Crystal & Space group & System & Functional & Remark & Result \\
\hline
Cr8B3C & C2 & - & GGA-PBEsol & - & calculated VBM–CBM gap 0.00 eV \\
tetragonal Nb$_2$FeNiSn$_2$ & I-42d & - & evGW@r²SCAN & - & calculated VBM–CBM gap 0.29 eV \\
Cr2Co & I4/mmm & - & HSE06 hybrid DFT & - & density of states within about 0.4 eV of the Fermi energy 0.464 states/eV per atom \\
cubic Ir$_7$In & Fm-3m & neutral B interstitial defect ($\mathrm{B_{i}}$), Ir-rich case, periodic cell with 32 atoms & PET-OMAD-S (machine-learned potential) & - & defect formation energy 0.84 eV \\
rhombohedral V$_4$Cr & R-3m & neutral Cr monovacancy ($\mathrm{v_{Cr}}$), 35-atom simulation cell & vdW-DF2 & - & density of states within about 0.4 eV of the Fermi energy 1.335 states/eV per atom \\
tetragonal SrScP & P4/nmm & substitutional B impurity at the P site ($\mathrm{B_{P}}$), 1-in-8 replacement & GGA-PBEsol & - & density of states within about 0.4 eV of the Fermi energy 0.834 states/eV per atom \\
tetragonal CaIrNiP$_2$ & I-4m2 & - & PBEsol+DMFT & - & long-time d-shell moment in the paramagnet (maximum over sites) 0.114 μ_B; maximum instantaneous local moment of a d shell 0.971 μ_B; quasiparticle mass renormalization 1.146 \\
MgHgZn2Te4 & I-4 & - & r2SCAN meta-GGA & - & a-axis lattice constant 6.366 Å; length of lattice vector c 12.43 Å \\
rhombohedral strontium iodide & R-3m & isolated sheet, 3 monolayers & HSE06+D3 & - & conduction band minimum below the vacuum level 2.38 eV \\
(001)-oriented monoclinic Au$_5$Zn$_2$Al$_2$ surface & C2/m & 20.7 Å thick & PET-OMAD-S (machine-learned potential) & doubtful: the cells may differ in a second way, such as a distortion that only some of them made, so their differences needn't come from the stated change & E$_{surf}$ 0.82 J m⁻² \\
CaYCu2Ge2 & P-3m1 & neutral Y-on-Cu antisite, 24-atom cell, from the pure elements & r2SCAN meta-GGA & - & defect formation energy 0.92 eV \\
Mg3Cd2Zn3O8 & Pm & - & GGA-PBEsol & - & calculated maximum gap around the Fermi energy 0.739 eV; calculated energy of the lowest unoccupied state relative to the highest occupied state 0.739 eV \\
monoclinic Cu$_4$GaFe$_3$S$_8$ & C2 & - & r2SCAN meta-GGA & not the ground state & density of states within about 0.4 eV of the Fermi energy 0.426 states/eV per atom; spin polarization around the Fermi energy -6.22 %; maximum site-projected spin moment 3.597 μ_B \\
trigonal Ni$_2$AuSn$_2$ & P3m1 & neutral Au monovacancy ($\mathrm{V_{Au}}$), 30-atom cell, chemical potentials of the pure elements & SevenNet-l3i5 (machine-learned potential) & - & defect formation energy 0.43 eV \\
orthorhombic Al$_6$P$_2$As$_3$Sb & Pmm2 & neutral P monovacancy ($\mathrm{V_{P}}$) (site 2 of 2), 24-atom simulation cell & PBEsol+D3(BJ) & - & calculated energy of the lowest unoccupied state relative to the highest occupied state 0.000 eV \\
YPt2In & P21/m & (010) surface, 6.5 Å film & r2SCAN meta-GGA & - & mean nearest-neighbour (NN) spacing 2.766 Å; extent of the slab's atomic coordinates along the surface normal 4.426 Å; shortest interatomic distance d$_{min}$ 2.709 Å \\
(11-20)-oriented trigonal MgLaNi$_2$P$_2$ surface & P-3m1 & 4.0 Å thick & HSE06 hybrid DFT & doubtful: it includes the strain energy of another functional's geometry & E$_{surf}$ 1.10 J m⁻² \\
triclinic Co$_2$Cu$_2$Ni$_3$ & P-1 & - & EAM (force field) & - & atomic volume 11.2 Å³/atom \\
(110)-oriented cubic HfZrMoIr surface & F-43m & 11.5 Å thick & GGA-PBEsol & - & WF 4.31 eV \\
trigonal ordered Mg$_{0.5}$Hg$_{0.25}$Zn$_{0.25}$S & P3m1 & - & GGA-PBEsol & - & C13 44.56 GPa; C33 104.0 GPa; C44 16.57 GPa; ν$_{VRH}$ 0.358; longitudinal sound speed in the polycrystalline material 4.619 km s⁻¹; transverse acoustic velocity v$_T$ in polycrystalline form 2.172 km s⁻¹ \\
orthorhombic Bi$_4$Se$_3$O$_4$ & Amm2 & - & HSE06 hybrid DFT & - & ΔH$_f$ -0.77 eV atom⁻¹ \\
trigonal niobium disilicide & P3$_1$12 & neutral N interstitial defect ($\mathrm{N_{i}}$), 27-atom simulation cell & r2SCAN meta-GGA & - & density of states within about 0.4 eV of the Fermi energy 0.277 states/eV per atom \\
Ti2TaMo6 & C2/m & (100) surface, 7.7 Å film & vdW-DF2 & - & density of states within about 0.2 eV of the Fermi energy 1.154 states/eV per atom \\
monoclinic BaSnNb$_2$O$_8$ & C2/m & - & MACE-MPA-0 (machine-learned potential) & - & isotropic shear modulus μ (Hill approximation) 25.12 GPa; VRH Young's modulus 64.07 GPa; ν$_{VRH}$ 0.275; longitudinal sound speed in the polycrystalline material 4.313 km s⁻¹; transverse acoustic velocity v$_T$ in polycrystalline form 2.403 km s⁻¹; Debye temperature Θ$_D$ from the average sound velocity 303.3 K \\
monoclinic Bi$_2$Se$_3$O$_{10}$ & C2/c & substitutional Au impurity at the Se site ($\mathrm{Au_{Se}}$) (4-fold site), 1-in-6 replacement & r2SCAN meta-GGA & - & average distance from the dopant site to its 4 nearest neighbors 1.894 Å; relative change in volume per atom -1.745 % \\
Ru2Ir3Zn & P4/mmm & (110) surface, 7.6 Å film & r2SCAN meta-GGA & - & mean nearest-neighbour (NN) spacing 2.579 Å; extent of the slab's atomic coordinates along the surface normal 6.173 Å; shortest interatomic distance d$_{min}$ 2.567 Å \\
(001)-oriented monoclinic Ti$_5$O$_2$ surface & C2/c & 10.7 Å thick & r²SCAN+rVV10 & - & WF 3.13 eV \\
triclinic ordered Sn$_{0.3125}$Ge$_{0.3125}$Si$_{0.375}$ & P1 & - & DFT-LDA & - & calculated energy of the lowest unoccupied state relative to the highest occupied state 0.000 eV \\
Sr2CaO3 & Fddd & Na substituting for Ca, 1 in 4 & r2SCAN meta-GGA & - & substitutional energy 4.73 eV \\
La6As2P3Se & P-1 & - & optB88-vdW & - & density of states within about 0.4 eV of the Fermi energy 0.216 states/eV per atom \\
trigonal Mo$_2$Al & P-3m1 & - & PET-MAD-S 1.6 (machine-learned potential) & - & atomic volume 15.3 Å³/atom \\
(010)-oriented monoclinic BaPtAuBiSb surface & P2$_1$/m & 4.8 Å thick & HSE06 hybrid DFT & - & calculated VBM–CBM gap 0.00 eV \\